First-principles data

Formula & System & Functional & Remark & Surface stress component parallel to the 3.23 Å lattice vector (positive = tensile) [N/m] & Surface stress σ_s perpendicular to the 3.23 Å cell vector (negative if compressive) [N/m] & Absolute in-plane shear surface stress parallel to the 3.23 Å cell edge [N/m] \\
\hline
a free-standing (10-10) film of 8 cation layers cut from wurtzite (P63mc) ZnO & bare & r2SCAN+rVV10 & not checked against measurements & -1.46 & -1.13 & 0.00 \\